First-principles data

r²SCAN+rVV10 gives the band of the bend of OH bonded to Si (the lower in wavenumber of 2 such; one mode per cell) at the reacting site after the step O-Ru(C5H5)* + H2O + H2O → O-Ru(OH)* + CpH + H2O (earlier: RuCp2 binds at O-H and loses Cp as CpH) on α-cristobalite SiO2(101) surface with 4.9 single silanol groups per nm² (simulation cell of 1.6 nm²) (remark: not checked against measurements; the product may have lower forms) an infrared intensity per cell for polarization perpendicular to the surface of 11 km/mol.